DFT results

MACE-MPA-0 (machine-learned potential) gives GaAl3N2P2 in Pm (+3% uniaxial strain along [001]) an average volume per atom of 15.2 Å³/atom.

DFT (r2SCAN) predicts that SnSiO4 in Cmmm (at 15 GPa) (remark: without LO-TO splitting) has a highest optical phonon frequency at Γ of 930 cm-1.